LC-ωPBE-D3(BJ)/SMD//B3LYP-D4 predicts that HCl-mediated Ge–O bond scission in the SiGe model cluster GeH(SiH₃)₂-OH in water (3 more waters included explicitly, 1 mol dm⁻³ etchant with its components already associated, proceeds associatively) (remark: this method missed its lab check) has a Gibbs energy of activation at 25 °C taken as the largest increase from the reactants or any preceding minimum of 15.5 kJ/mol and a decadic logarithm of the Eyring–Polanyi rate per bond in s⁻¹ at 25 °C with the pre-formed etchant complex at 1 mol dm⁻³ of 10.1. LC-ωPBE-D3(BJ)/SMD//B3LYP-D4 gives the aqueous cleavage of the Si-H bond of SiH-H on an edge of a ten-atom cage cut from silicon and capped with H, as on a (100) face (a cluster model of silicon) by F⁻ with NH4⁺ (3 further explicit waters, etchant at 1 mol/L, its parts already together, direct path with no adduct) (remark: this method missed its lab check; a lower path may exist) a Gibbs energy of activation at 25 °C taken as the largest increase from the reactants or any preceding minimum of 100.2 kJ/mol and a decadic logarithm of the Eyring–Polanyi rate per bond in s⁻¹ at 25 °C with the pre-formed etchant complex at 1 mol dm⁻³ of -4.8. ωB97M-V/SMD//B3LYP-D4 gives acid hydrolysis of the Ge–Si bond in the SiGe cluster model Ge(SiH₃)₃-SiH₃ by aqueous H₃O⁺ (3 additional explicit waters, etchant concentration 1 mol/L, direct mechanism with no adduct formation, alternative to the lowest-energy path located) (remark: this method missed its lab check; ωB97M-V's barriers for Ge and SiGe are far above those from measured etch rates) a Gibbs energy of activation at 25 °C taken as the largest increase from the reactants or any preceding minimum of 212.0 kJ/mol. ωB97M-V/SMD//B3LYP-D4 gives the attack of water on SiF₃-OZr(OH)₃ (a cluster representing zirconium silicate) that breaks the Si–O bond in aqueous solution (pure water, 3 explicit water molecules added, associative alternative to the lowest pathway identified) (remark: this method missed its lab check; the metal has fewer neighbors than in many solids, so may react far more easily than its film; the metal may hold too few waters; forms with a further bridge, which can be much lower, were left out) a Gibbs energy of activation at 25 °C taken as the largest increase from the reactants or any preceding minimum of 51.8 kJ/mol. LC-ωPBE-D3(BJ)/SMD//B3LYP-D4 gives Si-H bond oxidation by H₂O₂ with HF in aqueous solution, SiH(GeH₃)₂-H cluster model of SiGe (explicit solvation +3 H2O, 1 M etchant, components pre-bound, alternative to the lowest path located, one-step oxidation) (remark: this method missed its lab check) a Gibbs energy of activation at 25 °C taken as the largest increase from the reactants or any preceding minimum of 178.5 kJ/mol. LC-ωPBE-D3(BJ)/SMD//B3LYP-D4 gives neutral aqueous hydrolysis of Ge(OH)₃–OGe(OH)₃ (a cluster mimicking GeO₂) at the Ge–O bond (no added explicit water, 1 mol L⁻¹ etchant, direct reaction path bypassing any adduct) (remark: this method missed its lab check) a Gibbs energy of activation at 25 °C taken as the largest increase from the reactants or any preceding minimum of 108.0 kJ/mol and a base-10 logarithm of the per-bond Eyring rate (s⁻¹) in neat water at 25 °C of -6.1. ωB97M-V/SMD//B3LYP-D4 predicts that the aqueous cleavage of the B-O bond of [BF3-OSiH3]⁻ (a cluster model of borosilicate glass) by water (helped by H3PO4) (3 further explicit waters, etchant at 1 mol/L, direct path with no adduct) (remark: this method missed its lab check) has a Gibbs energy of activation at 25 °C taken as the largest increase from the reactants or any preceding minimum of 121.3 kJ/mol, a log10 of the Eyring rate constant per bond (s⁻¹) at 25 °C and 1 M etchant of -8.5 and a log_10 of the per-bond second-order Eyring rate constant (M⁻¹ s⁻¹) at 25 °C in the dilute limit of -8.5. PBE0-D3(BJ)/SMD//B3LYP-D4 predicts that the hydrolysis of the Ge-Ge bond in GeH₂(GeH₃)-GeH₃ (a cluster model of germanium) in aqueous solution (direct mechanism in pure water, no adduct, 2 extra explicit H2O, alternative to the lowest-energy path found) (remark: this method missed its lab check; rough, as a constrained structure stands in for a saddle; ωB97M-V's barriers for Ge and SiGe are far above those from measured etch rates) has a Gibbs energy of activation at 25 °C taken as the largest increase from the reactants or any preceding minimum of 180.4 kJ/mol. ωB97M-V/C-PCM//B3LYP-D4 predicts that the aqueous cleavage of the Si-C bond of Si(OH)3-CH2F (a cluster model of a low-k film, as made or after a plasma) by HF2⁻ (3 further explicit waters, etchant at 1 mol/L, associative path) (remark: this method missed its lab check; B3LYP-D4 and ωB97M-V disagree, so the saddle may be misplaced) has a Gibbs energy of activation at 25 °C taken as the largest increase from the reactants or any preceding minimum of 136.7 kJ/mol and a log10 of the Eyring rate constant per bond (s⁻¹) at 25 °C and 1 M etchant of -11.2. LC-ωPBE-D3(BJ)/SMD//B3LYP-D4 gives Si-Br bond cleavage in Si(SiH₃)₃-Br (cluster model of halogen-etched Si) by aqueous HF₂⁻ (plus 2 explicit H2O, etchant conc. 1 M, proceeding associatively) (remark: this method missed its lab check; rough, as its top isn't a saddle) a Gibbs energy of activation at 25 °C taken as the largest increase from the reactants or any preceding minimum of 32.8 kJ/mol and a log10 of the Eyring rate constant per bond (s⁻¹) at 25 °C and 1 M etchant of 7.0. LC-ωPBE-D3(BJ)/SMD//B3LYP-D4 gives the H₃O⁺-assisted cleavage of the Si–N bond of Si(NH₂)₂F-N(SiH₃)₂ (a Si3N4 model cluster) by H₃PO₄ in water (3 more waters included explicitly, 1 mol dm⁻³ etchant with its components already associated, proceeds associatively) (remark: this method missed its lab check; probably overstates the barrier, as another protonated group would leave first; ωB97M-V's Si-N barriers are far below those from measured etch rates) a Gibbs energy of activation at 25 °C taken as the largest increase from the reactants or any preceding minimum of 27.5 kJ/mol and a decadic logarithm of the Eyring–Polanyi rate per bond in s⁻¹ at 25 °C with the pre-formed etchant complex at 1 mol dm⁻³ of 8.0. r²SCAN-D4/SMD//B3LYP-D4 predicts that HF₂⁻ attack on a SiF₃-OSi(OH)₃ cluster representing SiO₂ with Si–O bond rupture in aqueous medium (plus 6 explicit H2O, etchant conc. 1 M, proceeding associatively) (remark: this method missed its lab check) has an activation free energy at 25 °C (largest rise from the reactants or any earlier minimum, on or off the pathway) of 29.8 kJ/mol and a log10 of the Eyring rate constant per bond (s⁻¹) at 25 °C and 1 M etchant of 7.6. PBE0-D3(BJ)/SMD//B3LYP-D4 gives NH₃-mediated Si–N bond hydrolysis in Si(CH₂SiH₃)(OH)₂–NHSiH₃ (SiCN cluster model) in water (plus 3 explicit H2O, etchant conc. 1 M, proceeding associatively) (remark: this method missed its lab check; ωB97M-V's Si-N barriers are far below those from measured etch rates) a Gibbs energy of activation at 25 °C taken as the largest increase from the reactants or any preceding minimum of 67.8 kJ/mol and a log10 of the Eyring rate constant per bond (s⁻¹) at 25 °C and 1 M etchant of 0.9. r²SCAN-D4/SMD//B3LYP-D4 gives the aqueous cleavage of the Si-H bond of Si(SiH3)F2-H (a cluster model of silicon) by F⁻ with NH4⁺ (3 further explicit waters, etchant at 1 mol/L, its parts already together, associative path) (remark: this method missed its lab check) an activation free energy at 25 °C (largest rise from the reactants or any earlier minimum, on or off the pathway) of 70.7 kJ/mol and a decadic logarithm of the Eyring–Polanyi rate per bond in s⁻¹ at 25 °C with the pre-formed etchant complex at 1 mol dm⁻³ of 0.4. r²SCAN-D4/SMD//B3LYP-D4 predicts that OH⁻ attack on a GeH₂(SiH₃)-SiH₃ cluster representing SiGe with Ge–Si bond rupture in aqueous medium (no added explicit water, 1 mol L⁻¹ etchant, direct reaction path bypassing any adduct) (remark: this method missed its lab check; with so few waters the barrier may be far off; ωB97M-V's barriers for Ge and SiGe are far above those from measured etch rates) has a Gibbs energy of activation at 25 °C taken as the largest increase from the reactants or any preceding minimum of 68.8 kJ/mol and a log10 of the Eyring rate constant per bond (s⁻¹) at 25 °C and 1 M etchant of 0.7. ωB97M-V/SMD//B3LYP-D4 gives oxidative attack by peroxyacetic acid on the Si–H bond of SiH₂(OH)-H in aqueous medium (stepwise oxidation mechanism, 3 additional explicit waters, etchant concentration 1 mol/L) (remark: this method missed its lab check) a Gibbs energy of activation at 25 °C taken as the largest increase from the reactants or any preceding minimum of 98.2 kJ/mol, a log10 of the Eyring rate constant per bond (s⁻¹) at 25 °C and 1 M etchant of -4.4 and a log_10 of the per-bond second-order Eyring rate constant (M⁻¹ s⁻¹) at 25 °C in the dilute limit of -4.4. r²SCAN-D4/SMD//B3LYP-D4 gives the Si(NH₂)₂F-N(SiH₃)₂ + N(CH₃)₄⁺/OH⁻ reaction in water (Si–N cleavage, silicon nitride cluster model) (3 more waters included explicitly, 1 mol dm⁻³ etchant with its components already associated, proceeds associatively) (remark: this method missed its lab check; ωB97M-V's Si-N barriers are far below those from measured etch rates) a Gibbs energy of activation at 25 °C taken as the largest increase from the reactants or any preceding minimum of 49.2 kJ/mol and a decadic logarithm of the Eyring–Polanyi rate per bond in s⁻¹ at 25 °C with the pre-formed etchant complex at 1 mol dm⁻³ of 4.2. ωB97M-V/SMD//B3LYP-D4 gives F⁻-assisted H₂O₂ oxidation of the Si–H bond in SiH₃-H in water (3 more H2O in the explicit shell, preassociated etchant at 1 mol/L, alternative to the lowest route, oxidation via several elementary steps) (remark: this method missed its lab check) a Gibbs energy of activation at 25 °C taken as the largest increase from the reactants or any preceding minimum of 134.7 kJ/mol. r²SCAN-D4/SMD//B3LYP-D4 predicts that the aqueous cleavage of the Ge-Ge bond of Ge(OH)3-GeH3 (a cluster model of germanium) by NH2O⁻ (3 further explicit waters, etchant at 1 mol/L, associative path) (remark: this method missed its lab check; ωB97M-V's barriers for Ge and SiGe are far above those from measured etch rates) has a Gibbs energy of activation at 25 °C taken as the largest increase from the reactants or any preceding minimum of 81.3 kJ/mol and a log10 of the Eyring rate constant per bond (s⁻¹) at 25 °C and 1 M etchant of -1.5. ωB97M-V/SMD//B3LYP-D4 gives the aqueous cleavage of the Si-Si bond of SiH(OH)-Si on an edge of a ten-atom cage cut from silicon and capped with H, as on a (100) face (a cluster model of silicon) by acid hydrolysis with H3O⁺ (3 further explicit waters, etchant at 1 mol/L, direct path with no adduct) (remark: this method missed its lab check; probably too high, as the hydronium must stay beside the bond) a Gibbs energy of activation at 25 °C taken as the largest increase from the reactants or any preceding minimum of 132.4 kJ/mol, a log10 of the Eyring rate constant per bond (s⁻¹) at 25 °C and 1 M etchant of -10.4 and a log_10 of the per-bond second-order Eyring rate constant (M⁻¹ s⁻¹) at 25 °C in the dilute limit of -10.4. ωB97M-V/C-PCM//B3LYP-D4 gives the aqueous cleavage of the Ge-Si bond of Ge(OH)2-Si on an edge of a ten-atom cage cut from silicon and capped with H, as on a (100) face, with Si elsewhere (a cluster model of SiGe) by HF (3 further explicit waters, etchant at 1 mol/L, a second alternative to the lowest path found, direct path with no adduct) (remark: this method missed its lab check; ωB97M-V's barriers for Ge and SiGe are far above those from measured etch rates) a Gibbs energy of activation at 25 °C taken as the largest increase from the reactants or any preceding minimum of 152.8 kJ/mol. ωB97M-V/SMD//B3LYP-D4 predicts that aqueous-phase oxidation by H₂O₂ of the Si-H bond in silicon modeled as a SiH(SiH₃)₂-H cluster (no further explicit waters, etchant at 1 mol/L, one-step oxidation) (remark: this method missed its lab check) has a Gibbs energy of activation at 25 °C taken as the largest increase from the reactants or any preceding minimum of 168.5 kJ/mol, a log10 of the Eyring rate constant per bond (s⁻¹) at 25 °C and 1 M etchant of -16.7 and a log_10 of the per-bond second-order Eyring rate constant (M⁻¹ s⁻¹) at 25 °C in the dilute limit of -16.7. LC-ωPBE-D3(BJ)/SMD//B3LYP-D4 gives the aqueous cleavage of the Zr-O bond of Zr(OH)3-OZr(OH)3 (a cluster model of ZrO2) by oxalic acid (3 further explicit waters, etchant at 1 mol/L, a path on which the metal first binds the new group) (remark: this method missed its lab check; the metal has fewer neighbors than in many solids, so may react far more easily than its film; the metal may hold too few waters; ωB97M-V's barriers on metals are below measured ones; forms with a further bridge, which can be much lower, were left out) an activation free energy at 25 °C (largest rise from the reactants or any earlier minimum, on or off the pathway) of 50.3 kJ/mol and a log10 of the Eyring rate constant per bond (s⁻¹) at 25 °C and 1 M etchant of 4.0. r²SCAN-D4/SMD//B3LYP-D4 gives the aqueous cleavage of the Si-N bond of Si(NHSiH3)(OH)2-NHSiH3 (a cluster model of silicon nitride) by water (helped by NH3) (3 further explicit waters, etchant at 1 mol/L, associative path) (remark: this method missed its lab check; ωB97M-V's Si-N barriers are far below those from measured etch rates) a Gibbs energy of activation at 25 °C taken as the largest increase from the reactants or any preceding minimum of 50.2 kJ/mol and a log10 of the Eyring rate constant per bond (s⁻¹) at 25 °C and 1 M etchant of 4.0.